{"compound": "full-Heusler AlFe₂Nb", "method": "DFT (r2SCAN)", "calculated smallest direct gap [eV]": 0.60}
{"compound": "MoTe3O12", "space_group": "P21", "method": "r2SCAN+rVV10", "density [g/cm^3]": 5.67, "decomposition energy (negative if stable) [meV atom⁻¹]": 30, "atomization energy per atom [eV atom⁻¹]": 4.22}
{"compound": "monoclinic Li₂WO₄·H₂O", "space_group": "No. 4", "method": "DFT (r2SCAN)", "electron self-trapping energy [eV]": 1.29, "energy of the self-trapped electron level below the conduction band edge [eV]": 2.80, "depth of the self-trapped electron level on W [eV]": 2.80}
{"compound": "cubic Be₇HgTe₈", "space_group": "No. 216", "method": "r2SCAN+rVV10", "average volume per atom [A^3/atom]": 24.0}
{"compound": "monoclinic CaCuGaLaO₅", "space_group": "No. 8", "system": "(110) slab", "method": "DFT (r2SCAN)", "surface energy σ [J m-2]": 1.18}
{"compound": "Sr3Sn", "space_group": "Pnma", "system": "(001) surface", "method": "DFT (r2SCAN)", "remark": "on (001), next to Sn and Sr", "kinetic barrier to dissociative adsorption of N₂ gas with the r2SCAN meta-GGA [eV]": 0.51, "Ea(N₂* dissociation, r2SCAN) [eV]": 2.41, "energy of the N₂ dissociation transition state with the r2SCAN functional [eV]": 0.51}
{"compound": "cubic Ca₃Mg₃O₁₂Te₂", "space_group": "No. 230", "method": "r2SCAN+rVV10", "heat of formation [eV atom⁻¹]": -2.54}
{"compound": "orthorhombic lithium orthotitanate", "space_group": "No. 63", "system": "(110) slab", "method": "DFT (r2SCAN)", "E_vac − E_VBM [eV]": 5.41}
{"compound": "La2Mo3O12", "space_group": "C2/c", "method": "DFT (r2SCAN)", "rigidity modulus [GPa]": 29, "Young's modulus of elasticity [GPa]": 75}
{"compound": "tetragonal K₂Na₁₃", "space_group": "No. 136", "system": "(110) slab", "method": "DFT (r2SCAN)", "surface energy σ [J m-2]": 0.20}
{"compound": "kappa-Co3AlC", "space_group": "Pm-3m", "method": "DFT (r2SCAN)", "rigidity modulus [GPa]": 122, "Young's modulus of elasticity [GPa]": 311}
{"compound": "Y2Al2C3", "space_group": "R-3m", "method": "DFT (r2SCAN)", "average volume per atom [A^3/atom]": 13.9}